* PtNiGeSi (space group Pm): WC D(E) averaged from about 0.2 eV below to about 0.2 eV above E<sub>F</sub> 0.260 states/eV per atom
* SrMg<sub>2</sub>N<sub>2</sub> (space group P4mm), -1% uniaxial strain along [100]: GW (G0W0@PBE) computed minimum vertical band gap 2.144 eV
* GaAlO<sub>3</sub> (space group R32): PET-OMAD-S (machine-learned potential) min. optical phonon freq. at Γ (imag. as negative) 187.7 cm⁻¹
* manganite (HMnO<sub>2</sub>), +1.5% shear strain between [100] and [010]: DFT (r2SCAN) m<sub>e</sub>* 1.55 mₑ
* Sr<sub>2</sub>FeSeO<sub>6</sub> (space group Fm-3m): DFT-PBE (remark: doubtful: it includes the strain energy of another functional's geometry) E<sub>form</sub> -1.73 eV atom⁻¹
* LaTi<sub>2</sub>ScO<sub>6</sub> (space group Cm): vdW-DF-C09 cell volume per atom 11.9 Å³ per atom
* α2-trititanium aluminide, -2.25% biaxial strain in the (0001) plane, other dimensions held: EAM (force field) (remark: without LO-TO splitting) highest phonon wavenumber at q = 0 (without LO–TO splitting) 424 cm⁻¹
* Mg<sub>3</sub>CdZn<sub>2</sub>O<sub>6</sub> (space group P3m1), at 2.5 GPa: DFT-PBEsol a-axis length 3.028 Å, c-axis lattice parameter 14.96 Å, theoretical density 5.760 g cm⁻³, mean nearest-neighbor separation 2.125 Å, shortest center-to-vertex distance in the Cd coordination polyhedron 2.304 Å, longest Cd bond length in the first coordination shell 2.308 Å
* K4CrPtF12 (space group R-3m), +1.5% biaxial strain in the (0001) plane, other dimensions held: HSEsol computed band gap 0.00 eV
* PdNi<sub>3</sub>Ge<sub>2</sub>Si<sub>2</sub> (space group Pm), +2% biaxial strain in the (001) plane, other dimensions held: MACE-MPA-0 (machine-learned potential) strain energy per atom 9.751 meV atom⁻¹, half-trace of the in-plane stress tensor (compression negative) 5.471 GPa
* ordered ZrS<sub>1.5</sub>Se<sub>0.5</sub> (space group P3m1): rVV10 (remark: without LO-TO splitting) highest phonon wavenumber at q = 0 (without LO–TO splitting) 322 cm⁻¹
* InAgF2Cl2 (space group P4mm), at 1 GPa: PBE+D3(BJ) ΔV/V -3.528 %